DFT results

Co2B (dicobalt boride) (I4/mcm), substitutional Zn on the Co site, 1/16 substitution by GGA-PBEsol -> a 4.936 Å, lattice constant c 4.174 Å, average distance from the dopant site to its 15 nearest neighbors 2.471 Å, ΔV/V (per-atom volumes) 1.085 %
Ta6Ru5Rh (C2/m) by r²SCAN -> a 14.34 Å, b lattice parameter 4.313 Å, lattice constant c 6.994 Å, ρ 14.89 g/cm^3, average nearest-neighbour interatomic distance 2.656 Å, lattice angle β of the conventional cell 119.2 °
α-arsenic telluride, substitutional W on the As site (6-fold site), 1/12 substitution by r2SCAN+rVV10 -> a 14.52 Å, b lattice parameter 4.031 Å, lattice constant c 9.994 Å, average distance from the dopant site to its 6 nearest neighbors 2.777 Å, ΔV/V (per-atom volumes) -0.681 %
HfTiCu (P4/mmm) by r²SCAN -> a 3.066 Å, lattice constant c 10.77 Å, ρ 9.511 g/cm^3, average nearest-neighbour interatomic distance 2.758 Å, shortest interatomic contact 2.699 Å
Zr2TaMoC4 (P2/m) by r²SCAN -> a 5.567 Å, b lattice parameter 3.209 Å, lattice constant c 5.594 Å, ρ 8.941 g/cm^3, average nearest-neighbour interatomic distance 2.251 Å, average bond length from Ta to its 6 closest atoms 2.232 Å
ordered Cs0.5K0.5O (C2/c), substitutional Sr on the K site, 1/8 substitution by r²SCAN -> a 7.247 Å, b lattice parameter 7.672 Å, lattice constant c 6.977 Å, average distance from the dopant site to its 4 nearest neighbors 2.468 Å, ΔV/V (per-atom volumes) 4.642 %
Pb7S5Se2 (P-1) by r²SCAN -> a 4.267 Å, b lattice parameter 9.537 Å, lattice constant c 10.45 Å
ordered Ga0.75Al0.25Sb (I222) by r²SCAN -> a 3.150 Å, b lattice parameter 7.712 Å, lattice constant c 15.45 Å
Al7PAs6 (Cm), substitutional Si on the As site (site 6 of 6), 1/18 substitution by r²SCAN -> a 13.26 Å, b lattice parameter 3.986 Å, lattice constant c 12.02 Å, average distance from the dopant site to its 4 nearest neighbors 2.431 Å, ΔV/V (per-atom volumes) 0.204 %
ZnIn5Te8 (C2) by r²SCAN -> a 8.967 Å, b lattice parameter 12.60 Å, lattice constant c 8.952 Å
ordered Ba2.5Sr0.5Mg2 (P4/mmm), substitutional Y on the Ba site (4-fold site), 1/20 substitution by r²SCAN -> a 4.362 Å, lattice constant c 23.65 Å, average distance from the dopant site to its 4 nearest neighbors 3.337 Å, ΔV/V (per-atom volumes) -2.365 %
WMo3S6Te2 (P-6m2), substitutional Fe on the Mo site (next to 6 S), 1/9 substitution by r2SCAN+rVV10 -> a 3.261 Å, lattice constant c 25.66 Å, average distance from the dopant site to its 6 nearest neighbors 2.456 Å, ΔV/V (per-atom volumes) -0.177 %
SrBiAsO5 (P-1), substitutional Cl on the O site (site 5 of 5), 1/30 substitution by r²SCAN -> a 5.934 Å, b lattice parameter 7.151 Å, lattice constant c 7.267 Å, d_avg (doped site to nearest atom) 2.663 Å, ΔV/V (per-atom volumes) 4.911 %
ZrPtPdIn (F-43m) by r²SCAN -> a 6.593 Å, ρ 11.77 g/cm^3, average nearest-neighbour interatomic distance 2.855 Å, shortest interatomic contact 2.855 Å
Hf3PtS4Se4 (Cm) by r2SCAN+D3(BJ) -> a 24.57 Å, b lattice parameter 3.666 Å, lattice constant c 6.237 Å
HfTa2Nb2C5 (R-3m) by r²SCAN -> a 3.187 Å, lattice constant c 38.94 Å
LaAg8Cu4 (C2/m), substitutional Pd on the Ag site (14-fold site), 1/16 substitution by r²SCAN -> a 10.51 Å, b lattice parameter 9.195 Å, lattice constant c 5.197 Å, average distance from the dopant site to its 14 nearest neighbors 2.957 Å, ΔV/V (per-atom volumes) -0.670 %
Cs6AlSb3 (P21/m), substitutional Ge on the Sb site (8-fold site), 1/12 substitution by HSE -> a 11.07 Å, b lattice parameter 6.569 Å, lattice constant c 12.82 Å, d_avg (doped site to nearest atom) 2.465 Å, ΔV/V (per-atom volumes) -0.205 %
güggenite (MgCu2O3), substitutional C on the O site (4-fold site), 1/24 substitution by r²SCAN -> a 4.081 Å, b lattice parameter 9.289 Å, lattice constant c 3.158 Å, average distance from the dopant site to its 4 nearest neighbors 1.952 Å, ΔV/V (per-atom volumes) 0.167 %
Ga7P4As3 (Imm2) by r²SCAN -> a 3.919 Å, b lattice parameter 27.45 Å, lattice constant c 5.538 Å
Mg3Ru3Ga2B (P31m), substitutional In on the Ga site, 1/6 substitution by r²SCAN -> a 6.868 Å, lattice constant c 3.114 Å, average distance from the dopant site to its 9 nearest neighbors 2.726 Å, ΔV/V (per-atom volumes) 1.980 %
Rb2CuBr3 (Pnma) by r²SCAN -> a 13.17 Å, b lattice parameter 4.399 Å, lattice constant c 13.65 Å
Fe2GaSi (P4/mmm), substitutional Al on the Fe site, 1/16 substitution by GGA-PBEsol -> a 2.781 Å, lattice constant c 5.718 Å, average distance from the dopant site to its 14 nearest neighbors 2.629 Å, ΔV/V (per-atom volumes) 1.857 %
SrPd4In (F-43m), Au substituting for Pd, 1 in 16 by r²SCAN -> a 7.702 Å, average distance from the dopant site to its 6 nearest neighbors 2.743 Å, ΔV/V (per-atom volumes) 1.105 %
MoBr4 (molybdenum tetrabromide) (C2/m) by r2SCAN+rVV10 -> a 12.20 Å, b lattice parameter 6.928 Å, lattice constant c 8.612 Å
SrCaInN (Cmcm) by r²SCAN -> a 3.636 Å, b lattice parameter 21.59 Å, lattice constant c 4.971 Å
Nb2VWC3 (R3m) by r²SCAN -> a 3.089 Å, lattice constant c 29.52 Å
Cd2SnO4 (Pbam), Ge substituting for Cd, 6.25% Ge by HSE -> a 5.612 Å, b lattice parameter 9.924 Å, lattice constant c 3.195 Å, average distance from the dopant site to its 6 nearest neighbors 2.404 Å, ΔV/V (per-atom volumes) 0.366 %
Ni2B (dinickel boride) (I4/mcm) by r²SCAN -> a 4.927 Å, lattice constant c 4.216 Å [measured: a = 4.98, c = 4.24 Å (CuAl2 type (C16))]
ordered WS1.5Se0.5 (P21/m), substitutional N on the S site (site 2 of 3), 16.7% N doping by r2SCAN+D3(BJ) -> a 5.485 Å, b lattice parameter 3.171 Å, lattice constant c 12.65 Å, average distance from the dopant site to its 3 nearest neighbors 2.013 Å, ΔV/V (per-atom volumes) -1.751 %
Ta5Ru6Cu (Immm) by r²SCAN -> a 4.411 Å, b lattice parameter 6.258 Å, lattice constant c 13.21 Å
LaPd (Pnma) by r²SCAN -> a 7.478 Å, b lattice parameter 4.723 Å, lattice constant c 5.786 Å